## F as an interstitial at the interface of SiO2 on Si(001), abrupt model, 1.69×10¹⁴ per cm²
r2SCAN results
remark: another sort of site lies lower; energies inside the insulator are largely the cost of charging the slab; an idealized interface; this method failed its lab check
energy of an interstitial in bulk Si relative to the main interface site: 1.51 eV
relative defect energy of X_O in the interface, referred to the main interface site: -0.17 eV
energy change on moving from the main interface site to an interstitial site in the interface: 0.00 eV
relative energy of an interstitial in the bulk of SiO2 (main interface site as zero): 2.10 eV
E(O site, bulk SiO2) − E(main interface site): 2.15 eV

## orthorhombic Sr2Nb2O7 (010)/rhombohedral RbNdO2 (10-14)
r2SCAN+rVV10 results
interface separation energy: 0.87 J/m²
shortest nearest-neighbour distance across the interface: 2.39 Å
interface dipole: -0.10 eV